First-principles data

| formula | system | theory | remark | highest filled level relative to the polar Pca21 film's (aligned at the anions) [eV] | lowest empty level relative to the polar Pca21 film's (aligned at the anions) [eV] |
|---|---|---|---|---|---|
| non-polar orthorhombic (Pbcn) HfO2 with Be on 3.12% of the cation sites and compensating vacancies on 1.56% of the O sites | clamped to the polar phase's (111) plane at +2% biaxial strain, in its own lowest orientation, one quasi-random Hf31BeO63 cell | HSE06 on r²SCAN+rVV10 geometries | not checked against measurements | -0.20 | 0.01 |
| Ba-doped polar orthorhombic HfO2 (Pca2₁) with Ba on 6.25% of cation sites and charge-compensating vacancies on 3.12% of O sites | lattice-matched to the polar phase's (111) plane under +2% biaxial strain, own minimum-energy orientation, cation disorder from a single Hf30Ba2O62 SQS | HSE06 on r²SCAN+rVV10 geometries | not checked against measurements | 0.00 | 0.00 |
| Zn-doped antipolar orthorhombic Pbca Hf0.5Zr0.5O2 with 3.12% Zn on the cation sites and 1.56% charge-compensating O vacancies on the O sites | lattice-matched to the polar phase's (111) plane under 0% biaxial strain, own minimum-energy orientation, cation disorder from a single Zr16Hf15ZnO63 SQS | HSE06 on r²SCAN+rVV10 geometries | not checked against measurements | -0.10 | 0.05 |
| orthorhombic Hf0.5Zr0.5O2 (space group Pbca, antipolar) | lattice-matched to the polar phase's (101) plane under -2% biaxial strain, own minimum-energy orientation, cation disorder from a single Hf16Zr16O64 SQS | HSE06 on r²SCAN+rVV10 geometries | not checked against measurements | -0.09 | -0.16 |